* Ag2RaSiS4 [I-42m]: r2SCAN+D3(BJ) directionally averaged hole effective mass (harmonic mean) 0.560 m₀
* rhombohedral Au1 Sb1 Se2 [R-3m, #166]: DFT-r2SCAN ρ 8.553 g/cm3, average distance from each atom to its closest neighbor 2.826 angstrom, lattice parameter along the a axis 4.087 angstrom, lattice constant c 19.19 angstrom, mean distance d_avg of the 6 nearest atoms from the Au site 2.801 angstrom
* In3BiTa4O16 [P1]: DFT-PBEsol Θ_D (elastic) 386.5 K
* tetragonal As2 Ba1 Rh2 [I4/mmm, #139], on the lattice of BaRh2P2: TM calculated E_gap 0.00 eV